Calculated properties

AgInTe2 (silver indium ditelluride) in I-42d / r2SCAN+rVV10 / enthalpy of formation -0.33 eV atom⁻¹; vs experimental value: formation enthalpy = -123 kJ/mol, or -0.3187 eV/atom
LiScP2O7 (lithium scandium diphosphate) in C2 / r2SCAN / enthalpy of formation -2.84 eV atom⁻¹
Al6CuCoTe2 in P4mm / r2SCAN+rVV10 / enthalpy of formation -0.29 eV atom⁻¹
AuPd2Ca2 in Immm / r2SCAN / enthalpy of formation -0.76 eV atom⁻¹
Mg(ClO2)2 in P21 / r2SCAN+rVV10 / enthalpy of formation -0.74 eV atom⁻¹
Nb2PbS4 in R-3m / r2SCAN / enthalpy of formation -1.12 eV atom⁻¹
TlRbCl2 in P4/mmm / r2SCAN+rVV10 / enthalpy of formation -1.75 eV atom⁻¹
HgCsSb in P-6m2 / r2SCAN+rVV10 / enthalpy of formation -0.48 eV atom⁻¹
PdLiH in P4/mmm / vdW-DF-cx / enthalpy of formation -0.37 eV atom⁻¹
ScYAs2 in R-3m / r2SCAN / enthalpy of formation -1.69 eV atom⁻¹
NaNiGe in P4/nmm / r2SCAN / enthalpy of formation -0.23 eV atom⁻¹
RhAs2 (rhodium diarsenide) in P2_1/c / r2SCAN+rVV10 / enthalpy of formation -0.58 eV atom⁻¹
Cu2Pt4Ir3 in I4/mmm / r2SCAN+rVV10 / enthalpy of formation -0.06 eV atom⁻¹
CdAgTlSe2 in I-4m2 / r2SCAN+rVV10 / enthalpy of formation -0.43 eV atom⁻¹
HgZnVO5H in Pnma / r2SCAN+rVV10 / enthalpy of formation -1.69 eV atom⁻¹
BaGe2Cl6 in P-3 / r2SCAN+rVV10 / enthalpy of formation -1.58 eV atom⁻¹
PtGeTe in Pca2_1 / r2SCAN+rVV10 / enthalpy of formation -0.50 eV atom⁻¹
GaHf2Sb3 in P-4m2 / r2SCAN+rVV10 / enthalpy of formation -0.54 eV atom⁻¹
Li2ZrF6 (dilithium hexafluorozirconate) in P4_2/mnm / r2SCAN / enthalpy of formation -3.67 eV atom⁻¹
LuRbF4 in Cmcm / r2SCAN / enthalpy of formation -3.90 eV atom⁻¹
DyCl3 (dysprosium trichloride) in C2/m / r2SCAN+rVV10 / enthalpy of formation -2.68 eV atom⁻¹; vs experimental value: formation enthalpy = -996 kJ/mol (298 K)
Ga2BaPH2 in Cm / r2SCAN / enthalpy of formation -0.52 eV atom⁻¹
CdO (cadmium monoxide) in P4_2/mnm / HSE06 / enthalpy of formation -1.00 eV atom⁻¹; vs experimental value: CdO (fcc, Fm-3m): formation enthalpy = -258.2 kJ/mol (298 K)
AgRbTe in P4/nmm / HSE06+D3 / enthalpy of formation -0.73 eV atom⁻¹